{"formula": "PaIn2Br4Cl2", "sg": "No. 12", "xc": "r²SCAN+rVV10 shifted to the HSE06 gap", "index of refraction for c-polarized light (589 nm)": 1.99, "real part of the refractive index for E ∥ b at 589 nm": 2.01, "refractive index at 589 nm normal to the bc plane": 2.03}
{"formula": "NaCuC2O6", "sg": "No. 148", "xc": "r²SCAN shifted to the HSE06 gap", "refractive index for 589 nm light polarised normal to the c axis": 4.17, "index of refraction for c-polarized light (589 nm)": 2.37}
{"formula": "CoTl2Br4", "sg": "No. 11", "xc": "r²SCAN+U+rVV10 shifted to the HSE06 gap", "real part of the refractive index for E ∥ b at 589 nm": 2.08, "589 nm index of refraction with vibration direction approximately normal to (100)": 2.12, "refractive index at 4° from [001] at a wavelength of 589 nm": 2.17}
{"formula": "C17H14O", "sg": "No. 2", "xc": "r²SCAN+rVV10 shifted to the HSE06 gap", "refractive index at 589 nm for light polarized at 20° to b": 1.62, "refractive index at 22° from [001] at a wavelength of 589 nm": 2.02, "index of refraction at 589 nm along a principal axis tilted 26° from a": 2.18}
{"formula": "ZrCaCl6", "sg": "No. 12", "xc": "r²SCAN+rVV10 shifted to the HSE06 gap", "real part of the refractive index for E ∥ b at 589 nm": 1.85, "refractive index at 30° from [001] at a wavelength of 589 nm": 1.89, "index of refraction at 589 nm along a principal axis tilted 14° from a": 1.89}
{"formula": "Ra2CuMn(P2O7)2", "sg": "P1", "xc": "r²SCAN+U shifted to the HSE06 gap", "refractive index at 589 nm for light polarized at 6° to b": 1.65, "n(589 nm, E ⊥ ab)": 1.69, "589 nm index of refraction with vibration direction approximately normal to (100)": 1.74}
{"formula": "MnZn2I6", "sg": "No. 12", "xc": "r²SCAN+U+rVV10 shifted to the HSE06 gap", "index of refraction at 589 nm along a principal axis tilted 5° from a": 2.18, "real part of the refractive index for E ∥ b at 589 nm": 2.23, "index of refraction at 589 nm almost perpendicular to the ab-plane": 2.28}
{"formula": "GaZrF5", "sg": "P21/c", "xc": "r²SCAN shifted to the HSE06 gap", "real part of the refractive index for E ∥ b at 589 nm": 1.76, "index of refraction at 589 nm along a principal axis tilted 35° from a": 1.76, "refractive index at 16° from [001] at a wavelength of 589 nm": 1.85}
{"formula": "vanadium oxydifluoride (VOF2)", "sg": "No. 1", "xc": "r²SCAN+U shifted to the HSE06 gap", "index of refraction at 589 nm along a principal axis tilted 42° from a": 1.72, "refractive index at 589 nm for light polarized at 40° to b": 1.99, "refractive index at 589 nm for light polarized at 50° to b": 2.60}
{"formula": "morinite (NaCa2Al2(PO4)2(OH)F4·2H2O)", "experiment": "refractive index 1.565 (morinite, at 589 nm, greatest principal value)", "xc": "r²SCAN shifted to the HSE06 gap", "index of refraction at 589 nm along a principal axis tilted 23° from a": 1.56, "refractive index at 38° from [001] at a wavelength of 589 nm": 1.57, "real part of the refractive index for E ∥ b at 589 nm": 1.58}
{"formula": "WYO4Br", "sg": "No. 2", "xc": "r²SCAN shifted to the HSE06 gap", "refractive index at 589 nm for light polarized at 13° to b": 1.93, "index of refraction at 589 nm along a principal axis tilted 17° from a": 2.00, "n(589 nm, E ⊥ ab)": 2.04}
{"formula": "Na2CuAlF7", "sg": "Imma", "xc": "r²SCAN shifted to the HSE06 gap", "a-axis refractive index at 589 nm": 1.40, "real part of the refractive index for E ∥ b at 589 nm": 1.37, "index of refraction for c-polarized light (589 nm)": 1.37}